Formula	Symmetry	System	Functional	Result
barium rhodium gallium arsenide (BaRh2GaAs)	I4mm	(100) biaxial strain, ε = +1%	MS-PBEl	mean density of states in a window of roughly ±0.2 eV centred on E_F 0.258 states/eV per atom
Ga7N3Sb4	R3	-	r²SCAN	ΔH_f -0.06 eV atom⁻¹